Relaxed structures from a DFT study of Ba on Al's site in InAl7N8 (Cm)

They can include metastable forms and reference structures, such as a clean host or a free molecule. Learned potentials proposed many of the starting structures, and made any amorphous part.

A periodic cell (Al55BaIn8N64, charge +2, atomic moments summing to 0.7 μB), relaxed in r2SCAN with forces of up to 0.11 eV/Å left:
128
Lattice="-10.1702 -6.3149 -0.003 10.1702 -6.3149 0.003 0.0301 -6.3149 10.9582" pbc="T T T"
Al -0.02 -9.473 0.033
N 1.915 -9.483 0.029
N -8.036 -6.311 0.007
Al -5.087 -6.31 0.033
N -3.142 -6.314 0.033
Al 5.035 -6.318 0.032
N 7.008 -6.315 0.04
Al -0.029 -3.156 0.03
In -5.055 -3.144 0.001
N 1.915 -3.144 0.024
Al -2.524 -11.005 0.822
Al 2.595 -11.047 0.929
Al 7.623 -7.956 0.906
Al -7.586 -7.892 0.926
Al 2.521 -7.894 0.938
Al 2.506 -4.734 0.929
N -0.665 -10.956 1.037
N -0.654 -8.017 1.027
Al -2.531 -7.879 0.95
N -5.717 -7.781 1.007
N 4.376 -7.779 0.986
N -5.71 -4.842 1.008
N 4.372 -4.843 0.975
Al -2.532 -4.74 0.956
N -0.648 -4.619 1.024
N -0.661 -1.679 1.03
N -3.356 -10.659 2.513
N 6.863 -8.17 2.579
N 1.99 -11.011 2.747
Al 0.133 -10.945 2.707
Al 5.034 -7.956 2.705
N -8.19 -7.926 2.745
Al 4.932 -4.684 2.71
Al 0.114 -1.69 2.705
Al -5.098 -7.858 2.754
Al 0.012 -7.901 2.759
N 1.925 -7.913 2.772
N -3.179 -7.83 2.757
Al -5.081 -4.759 2.756
N -3.166 -4.812 2.763
Al 0.006 -4.73 2.76
N 1.931 -4.718 2.77
N -0.7 -9.491 3.525
N -5.779 -6.311 3.527
N 4.463 -6.315 3.508
N -0.699 -3.147 3.522
Al 7.566 -9.548 3.62
Al 2.505 -6.32 3.647
Ba -2.473 -12.564 3.736
N -0.048 -12.629 3.699
Al 2.52 -12.627 3.656
Al -7.573 -9.473 3.675
Al 2.621 -9.464 3.676
N 4.506 -9.495 3.691
N -5.674 -9.445 3.683
Al -2.571 -9.334 3.668
Al -2.471 -6.307 3.666
N -0.552 -6.319 3.675
N 2.043 -12.629 5.544
N -8.041 -9.462 5.494
Al -5.091 -9.468 5.523
N -3.123 -9.487 5.5
In 0.038 -9.472 5.488
N 2.136 -9.482 5.494
Al 5.092 -9.476 5.52
N 7.053 -9.464 5.504
In -5.055 -6.313 5.478
N -2.941 -6.32 5.487
Al 0.015 -6.315 5.52
N 1.979 -6.315 5.506
In 4.956 -6.317 5.531
In 0.022 -3.161 5.48
Al 0.159 -12.631 5.646
N -3.147 -12.63 6.033
Al 7.661 -11.069 6.442
Al -2.507 -7.874 6.448
Al 2.609 -14.23 6.463
N -0.646 -14.087 6.486
N -0.644 -11.173 6.487
Al -7.624 -11.033 6.453
Al 2.613 -11.029 6.461
N -5.746 -10.904 6.517
N 4.478 -10.935 6.504
N -5.695 -8.007 6.502
N 4.426 -8.041 6.518
Al 2.551 -7.911 6.454
N -0.629 -7.781 6.495
N -0.63 -4.853 6.497
Al -2.511 -14.306 6.567
Al -2.507 -10.96 6.576
N 1.923 -14.192 8.244
N 1.925 -11.069 8.242
Al 5.103 -11.035 8.247
N 7.02 -11.037 8.248
N -3.152 -7.911 8.243
Al 0.017 -7.87 8.242
Al 0.014 -4.76 8.243
N -3.177 -14.253 8.312
Al 0.016 -14.195 8.251
Al 5.101 -14.226 8.251
N -8.248 -11.069 8.252
Al 0.019 -11.067 8.251
Al -5.091 -11.02 8.261
N -3.177 -11.005 8.313
N 1.924 -7.872 8.252
Al 5.078 -7.92 8.259
N -0.701 -12.631 8.991
N -5.785 -9.462 9.015
N 4.381 -9.481 9.006
N -0.692 -6.315 9.012
Al -2.465 -15.803 9.132
N -0.553 -15.792 9.145
Al 2.502 -15.786 9.141
Al -7.554 -12.628 9.132
N -5.634 -12.629 9.143
Al 2.608 -12.63 9.135
N 4.53 -12.629 9.142
Al 7.592 -12.634 9.131
Al -2.458 -9.455 9.139
N -0.545 -9.469 9.136
Al 2.497 -9.472 9.136
Al -2.586 -12.628 9.152
N -2.938 -15.748 10.929
N -2.92 -9.508 10.923
In 5.12 -9.471 10.945
In -10.11 -12.638 10.951
In 0.014 -12.632 10.952
N 2.117 -12.631 10.955

A periodic cell (Al27BaIn4N32, charge +2, net moment 3 μB), relaxed in HSE06 with forces of up to 0.16 eV/Å left:
64
Lattice="-5.0701 6.3149 5.4776 5.0701 6.3149 -5.4776 -5.1002 6.3149 -5.4806" pbc="T T T"
Al 0.085 10.921 -8.256
Al -2.658 9.386 -7.35
N -0.754 9.486 -7.437
N -0.087 12.619 -7.257
Ba -2.506 12.698 -7.255
N -3.175 9.47 -5.466
In -0.016 9.474 -5.501
N 2.083 9.512 -5.499
N -3.176 15.76 -5.453
Al -0.038 6.297 -5.445
N 1.918 6.297 -5.422
Al -5.123 9.454 -5.447
Al -5.133 15.777 -5.443
N -3.173 12.619 -4.932
Al 2.55 7.933 -4.666
Al -2.553 7.865 -4.59
N -0.7 7.781 -4.527
N -0.677 11.157 -4.476
N -5.757 17.254 -4.453
N -5.759 7.971 -4.444
N -5.757 10.888 -4.437
Al -2.545 10.931 -4.39
N -5.751 14.335 -4.439
Al -2.537 14.298 -4.375
N 1.712 8.286 -2.963
N 1.757 4.439 -2.899
Al -0.063 4.657 -2.778
N -3.089 7.905 -2.752
Al -0.179 7.93 -2.775
Al -4.964 7.992 -2.772
N -3.109 4.7 -2.739
Al -5.117 11.016 -2.696
Al -0.035 11.072 -2.709
Al -5.122 14.212 -2.694
N -3.214 10.987 -2.64
N -3.214 14.243 -2.627
N -0.615 6.299 -1.974
N -0.751 12.615 -1.956
N -5.811 9.423 -1.942
N -0.608 3.111 -1.793
Al -2.487 3.157 -1.806
Al -2.56 6.297 -1.846
Al -2.494 9.453 -1.803
N -0.605 9.49 -1.805
Al -7.678 9.598 -1.797
Al -7.589 12.622 -1.826
N -5.672 12.609 -1.812
Al -2.629 12.61 -1.805
N -3.043 6.298 0.04
In -0.148 6.296 0.048
N -2.964 9.403 -0.03
In -5.052 9.456 0.006
N -8.086 12.611 -0.015
In -0.01 12.608 -0.016
Al -4.944 6.306 0.171
Al -2.55 10.963 0.91
Al -7.616 11.057 0.914
Al -2.521 4.702 0.982
N -5.741 7.767 1.008
Al -2.518 7.9 0.986
N -5.773 11.142 0.964
N -3.192 4.782 2.762
N -3.186 7.798 2.761
Al -5.093 7.851 2.776

A periodic cell (Al27BaIn4N32, charge +1), relaxed in HSE06 with forces of up to 0.11 eV/Å left:
64
Lattice="-5.0701 6.3149 5.4776 5.0701 6.3149 -5.4776 -5.1002 6.3149 -5.4806" pbc="T T T"
Al 0.09 10.994 -8.215
N -0.759 9.516 -7.428
Ba -2.512 12.281 -7.368
Al -2.637 9.3 -7.31
Al -2.635 15.822 -7.312
N -0.19 12.672 -7.222
N -3.017 6.331 -5.481
In 5.053 6.324 -5.478
N -3.167 9.505 -5.473
In -0.003 9.485 -5.472
N 2.094 9.509 -5.475
Al -0.038 6.319 -5.438
N 1.917 6.301 -5.414
Al -5.126 9.472 -5.429
Al -5.119 15.793 -5.437
N -3.182 15.796 -5.442
N -3.065 12.674 -5.124
Al -2.541 7.894 -4.555
N -0.683 7.792 -4.494
Al 2.528 7.949 -4.534
N -0.661 11.171 -4.459
N -5.753 7.999 -4.441
N -5.736 10.93 -4.445
Al -2.541 11.036 -4.411
N -5.751 14.348 -4.439
Al -2.552 14.281 -4.42
N -5.771 17.271 -4.43
N 1.652 4.261 -3.025
Al -0.198 4.656 -2.78
N -3.119 7.93 -2.756
N 1.809 8.104 -2.823
N -3.105 4.71 -2.731
Al -0.043 7.923 -2.746
Al -5.016 7.975 -2.732
Al -5.103 11.039 -2.699
Al -0.011 11.07 -2.701
Al -5.107 14.237 -2.699
N -3.198 11.016 -2.646
N -3.209 14.26 -2.635
N -0.649 6.294 -1.97
N -5.805 9.472 -1.95
N -0.744 12.617 -1.944
N -0.62 3.11 -1.781
Al -2.507 3.151 -1.785
Al -2.606 6.327 -1.826
Al -2.484 9.457 -1.842
N -0.595 9.493 -1.793
Al -7.582 12.597 -1.814
N -5.665 12.641 -1.808
Al -2.626 12.637 -1.806
N -2.97 9.377 -0.06
In -0.047 6.331 0.027
In -5.076 9.46 -0.011
Al -4.976 6.33 0.135
N -3.056 6.301 0.06
Al -2.538 10.954 0.801
Al -7.638 11.067 0.905
N -5.79 11.155 0.946
Al -2.508 4.719 0.991
N -5.734 7.794 1.028
Al -2.513 7.88 0.969
N -3.173 4.782 2.777
N -3.19 7.785 2.755
Al -5.106 7.852 2.778

A periodic cell (Al27BaIn4N32, charge +1), relaxed in HSE06:
64
Lattice="-5.0701 6.3149 5.4776 5.0701 6.3149 -5.4776 -5.1002 6.3149 -5.4806" pbc="T T T"
Al 0.114 10.938 -8.24
N -0.747 9.505 -7.418
Ba -2.478 12.471 -7.404
Al -2.62 9.313 -7.277
Al -2.658 15.842 -7.33
N -0.078 12.637 -7.243
N -3.02 6.318 -5.478
In 5.053 6.317 -5.48
N -3.176 9.486 -5.455
In 0.003 9.478 -5.46
N 2.095 9.529 -5.504
Al -0.04 6.315 -5.438
N 1.917 6.305 -5.414
Al -5.132 9.474 -5.431
In -5.128 12.634 -5.429
Al -5.118 15.776 -5.437
N -3.18 15.779 -5.449
N -3.086 12.634 -5.11
Al -2.548 7.883 -4.556
Al 2.512 7.972 -4.563
N -0.701 7.785 -4.506
N -5.761 7.992 -4.444
N -5.756 10.919 -4.44
Al -2.564 11.042 -4.408
N -0.666 11.157 -4.448
Al -2.57 14.227 -4.427
N -5.763 14.342 -4.434
N -5.766 17.264 -4.434
N 1.675 4.266 -2.999
N 1.753 8.185 -2.896
Al -0.196 4.673 -2.767
Al -0.063 7.947 -2.763
Al -4.99 8.003 -2.762
N -3.088 4.707 -2.74
N -3.111 7.911 -2.739
Al -5.112 11.031 -2.7
Al -0.021 11.066 -2.694
Al -5.106 14.223 -2.701
N -3.209 10.992 -2.627
N -3.21 14.258 -2.631
N -0.625 6.306 -1.964
N -5.82 9.45 -1.952
N -0.75 12.618 -1.941
Al -2.499 3.146 -1.801
N -0.612 3.114 -1.787
Al -2.555 6.316 -1.825
Al -2.491 9.457 -1.819
N -0.61 9.496 -1.78
Al -7.587 12.61 -1.813
N -5.67 12.632 -1.806
Al -2.636 12.628 -1.812
N -3.066 6.307 0.049
In -5.092 9.449 -0.011
N -2.989 9.388 -0.035
Al -4.975 6.312 0.182
Al -2.531 10.966 0.802
Al -7.629 11.051 0.896
Al -2.516 4.719 0.989
N -5.737 7.782 1.031
Al -2.515 7.887 0.978
N -5.779 11.148 0.953
N -3.182 4.807 2.775
N -3.19 7.808 2.769
Al -5.107 7.852 2.782

A periodic cell (Al27BaIn4N32, net moment 1 μB), relaxed in HSE06 with forces of up to 0.15 eV/Å left:
64
Lattice="-5.0701 6.3149 5.4776 5.0701 6.3149 -5.4776 -5.1002 6.3149 -5.4806" pbc="T T T"
Al 0.119 10.998 -8.209
N -0.746 9.512 -7.422
Ba -2.504 12.465 -7.393
Al -2.618 9.32 -7.282
Al -2.652 15.829 -7.332
N -3.014 6.318 -5.476
In 5.059 6.321 -5.474
N -3.171 9.493 -5.463
In 0.005 9.492 -5.464
N 2.098 9.534 -5.501
N -3.176 15.77 -5.455
Al -0.031 6.313 -5.442
N 1.925 6.305 -5.413
Al -5.127 9.467 -5.425
Al -5.115 15.784 -5.431
N -3.123 12.635 -5.077
Al -2.538 7.892 -4.557
Al 2.517 7.975 -4.556
N -0.69 7.787 -4.521
N -0.663 11.169 -4.452
N -5.757 7.99 -4.436
N -5.746 10.914 -4.436
Al -2.562 11.048 -4.408
Al -2.566 14.221 -4.426
N -5.754 14.348 -4.432
N -5.763 17.268 -4.43
N 1.656 4.262 -3.01
N 1.736 8.19 -2.903
N -3.069 4.663 -2.765
Al -0.227 4.682 -2.765
Al -0.083 7.933 -2.759
N -3.092 7.959 -2.769
Al -4.983 7.942 -2.729
Al -5.104 11.017 -2.699
Al -0.013 11.072 -2.702
Al -5.103 14.233 -2.701
N -3.2 11.004 -2.622
N -3.206 14.248 -2.627
N -0.692 6.307 -1.972
N -5.814 9.44 -1.953
N -0.741 12.622 -1.94
Al -2.498 3.141 -1.803
N -0.611 3.108 -1.783
N -5.089 6.314 -1.777
Al -2.729 6.318 -1.82
Al -2.483 9.459 -1.827
N -0.601 9.506 -1.78
Al -7.58 12.606 -1.809
N -5.662 12.63 -1.809
Al -2.626 12.629 -1.807
In -0.061 6.319 0.027
In -5.086 9.441 -0.009
N -2.984 9.387 -0.039
Al -4.962 6.314 0.108
N -3.04 6.309 0.106
Al -2.529 10.962 0.806
Al -7.625 11.041 0.896
N -5.775 11.146 0.94
Al -2.507 4.725 0.998
N -5.732 7.773 1.028
Al -2.509 7.889 0.989
N -3.175 4.8 2.786
N -3.182 7.807 2.781
Al -5.098 7.853 2.773

A periodic cell (Al27BaIn4N32, charge -1), relaxed in HSE06 with forces of up to 0.11 eV/Å left:
64
Lattice="-5.0701 6.3149 5.4776 5.0701 6.3149 -5.4776 -5.1002 6.3149 -5.4806" pbc="T T T"
Al 0.112 10.988 -8.224
N -0.753 9.513 -7.437
Al -2.668 9.411 -7.349
Ba -2.416 12.63 -7.336
Al -2.668 15.849 -7.349
N -3.03 6.315 -5.48
Al -0.029 6.315 -5.453
N -3.18 9.495 -5.472
In -0.005 9.494 -5.487
N 2.093 9.551 -5.523
N -3.18 15.766 -5.472
N 1.92 6.315 -5.431
Al -5.129 9.47 -5.438
Al -5.129 15.791 -5.438
N -3.165 12.63 -5.047
Al -2.547 7.903 -4.587
Al 2.497 7.984 -4.58
N -0.704 7.789 -4.547
N -0.673 11.174 -4.465
N -5.771 7.993 -4.438
N -5.756 10.91 -4.441
Al -2.584 11.044 -4.42
Al -2.584 14.217 -4.42
N -5.756 14.351 -4.441
N -5.771 17.267 -4.438
N 1.69 4.381 -2.953
N 1.69 8.25 -2.952
N -3.081 4.646 -2.792
Al -0.113 4.694 -2.779
Al -0.113 7.936 -2.779
N -3.081 7.985 -2.792
Al -4.958 7.957 -2.747
Al -5.109 11.022 -2.708
Al -0.02 11.077 -2.713
Al -5.109 14.239 -2.707
N -3.208 11.002 -2.623
N -3.208 14.259 -2.623
N -0.724 6.315 -1.992
N -5.823 9.433 -1.959
N -0.744 12.63 -1.956
N -0.607 3.113 -1.788
Al -2.482 3.16 -1.821
N -4.982 6.315 -1.787
Al -2.783 6.315 -1.837
Al -2.482 9.471 -1.821
N -0.607 9.517 -1.788
Al -7.589 12.63 -1.813
N -5.669 12.63 -1.82
Al -2.632 12.63 -1.814
In -0.086 6.315 -0.001
N -2.976 9.395 -0.046
In -5.075 9.452 -0.009
In -0.034 12.63 -0.003
Al -4.942 6.315 0.111
N -3.032 6.315 0.117
Al -7.618 11.042 0.891
Al -2.573 10.961 0.898
N -5.774 11.156 0.931
Al -2.511 4.728 0.995
N -5.743 7.772 1.012
Al -2.511 7.903 0.995
N -3.18 4.82 2.783
N -3.18 7.811 2.783
Al -5.09 7.869 2.765

A periodic cell (Al27BaIn4N32, net moment 1 μB), relaxed in HSE06:
64
Lattice="-5.0701 6.3149 5.4776 5.0701 6.3149 -5.4776 -5.1002 6.3149 -5.4806" pbc="T T T"
Al 0.095 10.994 -8.241
Al -2.657 9.416 -7.364
N -0.75 9.511 -7.448
Al -2.657 15.845 -7.364
Ba -2.478 12.63 -7.163
Al -0.027 6.316 -5.463
N -3.175 9.501 -5.483
In 0.003 9.488 -5.505
N 2.098 9.535 -5.522
N -3.175 15.76 -5.483
N 1.922 6.316 -5.444
N -3.235 12.63 -4.874
N -0.697 7.793 -4.552
Al -2.543 7.893 -4.594
Al 2.51 7.962 -4.578
N -5.761 7.993 -4.461
N -0.678 11.179 -4.491
N -5.761 17.268 -4.461
N -5.752 10.903 -4.449
Al -2.552 10.952 -4.386
Al -2.553 14.309 -4.386
N -5.752 14.358 -4.449
N 1.729 4.438 -2.931
N 1.729 8.193 -2.931
N -3.091 4.651 -2.799
Al -0.092 4.696 -2.795
Al -0.092 7.935 -2.795
Al -4.975 7.952 -2.763
N -3.091 7.981 -2.799
Al -5.117 11.021 -2.71
Al -0.02 11.08 -2.726
Al -5.117 14.24 -2.71
N -3.209 11.007 -2.632
N -3.209 14.254 -2.632
N -0.709 6.315 -2.011
N -5.82 9.435 -1.971
N -0.742 12.63 -1.971
Al -2.779 6.316 -1.864
N -0.6 3.119 -1.81
Al -2.479 3.171 -1.82
N -5.043 6.316 -1.802
Al -2.479 9.46 -1.82
N -0.6 9.512 -1.81
Al -7.589 12.631 -1.829
N -5.669 12.63 -1.833
Al -2.623 12.63 -1.806
Al -0.028 3.149 0.025
In -0.202 6.316 -0.011
N -2.972 9.411 -0.044
In -5.067 9.458 -0.028
Al -0.028 9.483 0.026
N -8.092 12.631 -0.019
In -0.023 12.631 -0.019
Al -4.926 6.316 0.09
N -3.018 6.316 0.093
Al -2.56 10.984 0.9
Al -7.613 11.053 0.883
N -5.767 11.154 0.925
Al -2.517 4.714 0.987
N -5.749 7.767 0.987
Al -2.517 7.917 0.987
N -3.183 4.812 2.766
N -3.183 7.82 2.766
Al -5.09 7.865 2.752

A periodic cell (Al27BaIn4N32, charge +3), relaxed in HSE06 with forces of up to 0.23 eV/Å left:
64
Lattice="-5.0701 6.3149 5.4776 5.0701 6.3149 -5.4776 -5.1002 6.3149 -5.4806" pbc="T T T"
Al 0.094 11.006 -8.22
N -0.762 9.524 -7.433
Al -2.589 9.28 -7.124
Ba -2.228 13.235 -6.869
N -3.621 11.471 -6.077
Al -0.006 6.315 -5.473
N 1.933 6.342 -5.494
In -5.044 6.357 -5.509
In 0.015 9.488 -5.474
N 2.097 9.552 -5.496
Al -5.086 15.816 -5.474
N -3.137 15.791 -5.515
N -3.19 9.171 -5.358
Al -5.136 9.389 -5.417
Al 2.499 7.971 -4.563
Al -2.471 7.745 -4.497
N -0.64 7.77 -4.545
Al -2.59 10.721 -4.5
N -5.723 10.899 -4.472
N -0.761 11.197 -4.526
N -5.682 14.375 -4.46
N -5.73 17.294 -4.458
N -5.796 7.951 -4.429
Al -2.434 14.681 -4.222
N 1.706 8.262 -2.935
N -3.063 4.616 -2.813
Al -4.92 7.985 -2.797
N -3.077 7.993 -2.752
Al -0.103 7.96 -2.78
Al -0.056 11.11 -2.752
Al -0.328 4.796 -2.67
Al -5.1 11.042 -2.736
N -3.191 11.043 -2.743
Al -5.117 14.248 -2.703
N -3.213 14.258 -2.655
N -0.869 6.411 -2.014
N -5.822 9.453 -1.984
Al -7.743 9.665 -1.954
N -0.722 12.658 -1.964
Al -2.467 9.484 -1.852
Al -2.594 12.648 -1.891
Al -7.572 12.659 -1.853
N -0.612 3.112 -1.808
Al -2.499 3.176 -1.76
N -4.955 6.32 -1.792
Al -2.837 6.345 -1.833
N -0.598 9.559 -1.798
N -5.656 12.637 -1.842
N 1.439 4.607 -1.723
In -5.042 9.473 -0.058
In -0.299 6.346 -0.047
N -2.957 9.476 -0.01
N -8.035 12.573 -0.037
Al -4.882 6.288 0.122
N -2.997 6.358 0.13
Al -2.373 11.095 0.552
Al -7.555 11.08 0.885
Al -2.498 4.737 0.978
N -5.783 7.773 0.973
Al -2.473 7.963 0.999
N -5.667 11.141 0.991
N -3.211 4.893 2.718
Al -5.069 7.877 2.759
N -3.17 7.909 2.753

A periodic cell (Al27BaIn4N32, charge +2, net moment 3 μB), relaxed in DD-RSH-CAM with forces of up to 0.17 eV/Å left:
64
Lattice="-5.0701 6.3149 5.4776 5.0701 6.3149 -5.4776 -5.1002 6.3149 -5.4806" pbc="T T T"
Al 0.088 10.914 -8.26
Al -2.656 9.387 -7.354
N -0.751 9.483 -7.439
N -0.096 12.616 -7.257
Ba -2.508 12.703 -7.257
N -3.174 9.471 -5.465
In -0.018 9.473 -5.501
N 2.084 9.509 -5.499
N -3.172 15.758 -5.454
Al -0.041 6.298 -5.444
N 1.919 6.297 -5.424
Al -5.124 9.457 -5.447
N -3.177 12.62 -4.93
Al 2.552 7.934 -4.669
Al -2.553 7.863 -4.588
N -0.703 7.78 -4.525
N -0.675 11.158 -4.473
N -5.755 17.249 -4.453
N -5.759 7.973 -4.445
N -5.761 10.886 -4.435
Al -2.542 10.932 -4.388
N -5.753 14.337 -4.437
Al -2.533 14.298 -4.372
N 1.706 8.29 -2.966
N 1.759 4.438 -2.901
Al -0.059 4.659 -2.78
Al -0.185 7.933 -2.778
Al -4.965 7.996 -2.776
N -3.111 4.699 -2.74
N -3.092 7.903 -2.75
Al -5.117 11.016 -2.699
Al -0.035 11.071 -2.707
Al -5.12 14.211 -2.696
N -3.213 10.986 -2.642
N -3.211 14.244 -2.629
N -0.613 6.302 -1.977
N -0.749 12.614 -1.955
N -5.812 9.424 -1.945
N -0.608 3.112 -1.795
Al -2.486 3.157 -1.805
Al -2.556 6.295 -1.848
Al -2.498 9.454 -1.799
N -0.61 9.489 -1.806
Al -7.677 9.604 -1.799
Al -7.59 12.625 -1.826
N -5.673 12.609 -1.813
Al -2.626 12.609 -1.807
N -3.041 6.296 0.04
N -2.963 9.405 -0.028
In -5.054 9.455 0.006
Al -0.034 9.46 0.038
N -8.084 12.61 -0.015
In -0.01 12.606 -0.012
In -0.161 6.297 0.052
Al -4.939 6.304 0.177
Al -2.548 10.96 0.912
Al -7.612 11.058 0.916
Al -2.522 4.698 0.983
N -5.738 7.764 1.01
Al -2.517 7.902 0.986
N -5.771 11.144 0.965
N -3.192 4.784 2.764
Al -5.093 7.849 2.778
N -3.186 7.801 2.762

A periodic cell (Al27BaIn4N32, charge +1), relaxed in DD-RSH-CAM with forces of up to 0.17 eV/Å left:
64
Lattice="-5.0701 6.3149 5.4776 5.0701 6.3149 -5.4776 -5.1002 6.3149 -5.4806" pbc="T T T"
Al 0.091 10.99 -8.218
N -0.759 9.516 -7.429
Ba -2.503 12.264 -7.362
Al -2.634 9.294 -7.307
Al -2.637 15.816 -7.318
N -0.201 12.674 -7.218
N -3.016 6.33 -5.48
In 5.052 6.326 -5.476
N -3.166 9.506 -5.473
In -0.003 9.483 -5.469
N 2.097 9.51 -5.477
Al -0.043 6.319 -5.438
N 1.916 6.301 -5.416
Al -5.128 9.474 -5.428
Al -5.12 15.791 -5.436
N -3.182 15.796 -5.442
N -3.056 12.672 -5.132
Al -2.54 7.891 -4.552
N -0.686 7.79 -4.492
Al 2.529 7.953 -4.53
N -0.658 11.172 -4.456
N -5.753 8.003 -4.442
N -5.737 10.93 -4.444
Al -2.537 11.04 -4.408
N -5.752 14.349 -4.438
Al -2.55 14.276 -4.422
N -5.772 17.269 -4.429
N 1.653 4.271 -3.022
Al -0.205 4.66 -2.78
N -3.124 7.93 -2.753
N 1.809 8.098 -2.827
N -3.108 4.711 -2.731
Al -0.038 7.923 -2.749
Al -5.019 7.977 -2.733
Al -5.103 11.039 -2.701
Al -0.011 11.071 -2.699
Al -5.107 14.237 -2.701
N -3.196 11.016 -2.647
N -3.208 14.26 -2.638
N -0.65 6.295 -1.971
N -5.805 9.474 -1.954
N -0.742 12.618 -1.945
N -0.62 3.114 -1.784
Al -2.508 3.15 -1.785
Al -2.605 6.327 -1.826
Al -2.485 9.457 -1.839
N -0.597 9.492 -1.794
Al -7.585 12.595 -1.815
N -5.667 12.642 -1.81
Al -2.623 12.638 -1.808
N -2.971 9.381 -0.057
In -0.049 6.331 0.028
In -5.082 9.46 -0.012
Al -4.976 6.331 0.139
N -3.056 6.303 0.061
Al -2.535 10.956 0.795
Al -7.637 11.067 0.905
N -5.79 11.156 0.95
Al -2.507 4.719 0.99
N -5.732 7.793 1.032
Al -2.511 7.883 0.968
N -3.172 4.78 2.776
N -3.189 7.789 2.756
Al -5.107 7.852 2.779

A periodic cell (Al27BaIn4N32, charge +1), relaxed in DD-RSH-CAM with forces of up to 0.13 eV/Å left:
64
Lattice="-5.0701 6.3149 5.4776 5.0701 6.3149 -5.4776 -5.1002 6.3149 -5.4806" pbc="T T T"
Al 0.113 10.93 -8.244
N -0.745 9.501 -7.419
Ba -2.478 12.483 -7.404
Al -2.617 9.311 -7.275
Al -2.658 15.847 -7.335
N -0.075 12.634 -7.246
N -3.018 6.317 -5.478
In 5.052 6.317 -5.478
N -3.174 9.484 -5.454
In 0.001 9.478 -5.46
N 2.096 9.532 -5.506
Al -0.043 6.313 -5.437
N 1.917 6.305 -5.414
Al -5.133 9.475 -5.431
In -5.131 12.632 -5.424
Al -5.119 15.773 -5.436
N -3.178 15.777 -5.45
N -3.09 12.63 -5.106
Al -2.546 7.88 -4.554
Al 2.513 7.979 -4.566
N -0.702 7.782 -4.506
N -5.762 7.994 -4.444
N -5.758 10.916 -4.439
Al -2.563 11.045 -4.406
N -0.665 11.158 -4.445
Al -2.571 14.219 -4.425
N -5.764 14.344 -4.433
N -5.766 17.261 -4.434
N 1.678 4.268 -2.996
N 1.748 8.197 -2.905
Al -0.197 4.674 -2.768
Al -0.064 7.95 -2.767
Al -4.987 8.008 -2.767
N -3.09 4.707 -2.739
N -3.112 7.909 -2.737
Al -5.113 11.03 -2.702
Al -0.023 11.067 -2.692
Al -5.106 14.221 -2.702
N -3.209 10.992 -2.625
N -3.209 14.257 -2.631
N -0.62 6.307 -1.965
N -5.82 9.449 -1.955
N -0.749 12.619 -1.941
Al -2.5 3.146 -1.801
N -0.613 3.116 -1.789
Al -2.547 6.315 -1.826
Al -2.492 9.456 -1.816
N -0.613 9.496 -1.78
Al -7.589 12.611 -1.813
N -5.671 12.63 -1.807
Al -2.633 12.627 -1.812
N -3.066 6.308 0.049
In -5.096 9.447 -0.012
N -2.989 9.39 -0.032
Al -4.973 6.311 0.187
Al -2.528 10.965 0.801
Al -7.627 11.051 0.897
Al -2.515 4.72 0.987
N -5.737 7.779 1.033
Al -2.514 7.888 0.979
N -5.78 11.148 0.956
N -3.183 4.809 2.774
N -3.19 7.811 2.77
Al -5.108 7.851 2.781

A periodic cell (Al27BaIn4N32, net moment 1 μB), relaxed in DD-RSH-CAM with forces of up to 0.20 eV/Å left:
64
Lattice="-5.0701 6.3149 5.4776 5.0701 6.3149 -5.4776 -5.1002 6.3149 -5.4806" pbc="T T T"
Al 0.122 10.995 -8.208
N -0.741 9.509 -7.421
Ba -2.498 12.497 -7.387
Al -2.614 9.323 -7.283
Al -2.653 15.831 -7.338
N -3.016 6.315 -5.476
In 5.055 6.318 -5.471
N -3.169 9.49 -5.464
In 0.006 9.488 -5.459
N 2.101 9.532 -5.507
N -3.174 15.769 -5.458
Al -0.034 6.313 -5.439
N 1.926 6.302 -5.416
Al -5.128 9.465 -5.423
Al -5.115 15.782 -5.429
N -3.123 12.634 -5.081
Al -2.538 7.888 -4.558
Al 2.515 7.979 -4.556
N -0.695 7.784 -4.519
N -0.663 11.168 -4.451
N -5.759 7.991 -4.433
N -5.75 10.91 -4.437
Al -2.562 11.052 -4.411
Al -2.563 14.215 -4.426
N -5.753 14.349 -4.431
N -5.764 17.264 -4.427
N 1.66 4.272 -2.999
N 1.728 8.199 -2.91
N -3.068 4.66 -2.768
Al -0.227 4.686 -2.764
Al -0.087 7.936 -2.762
N -3.093 7.96 -2.771
Al -4.98 7.943 -2.728
Al -5.105 11.017 -2.703
Al -0.014 11.072 -2.704
Al -5.102 14.23 -2.701
N -3.201 11.001 -2.624
N -3.204 14.249 -2.629
N -0.696 6.309 -1.972
N -5.813 9.44 -1.955
N -0.741 12.62 -1.941
Al -2.494 3.141 -1.805
N -0.61 3.109 -1.786
N -5.083 6.312 -1.777
Al -2.735 6.318 -1.821
Al -2.485 9.459 -1.824
N -0.605 9.507 -1.779
Al -7.583 12.608 -1.81
N -5.665 12.627 -1.808
Al -2.626 12.628 -1.812
In -0.067 6.318 0.029
In -5.088 9.441 -0.008
N -2.982 9.388 -0.036
Al -4.961 6.311 0.109
N -3.04 6.308 0.107
Al -2.528 10.959 0.809
Al -7.623 11.041 0.894
N -5.775 11.148 0.944
Al -2.508 4.721 0.997
N -5.729 7.769 1.03
Al -2.506 7.888 0.988
N -3.174 4.802 2.787
Al -5.097 7.85 2.774
N -3.179 7.811 2.782
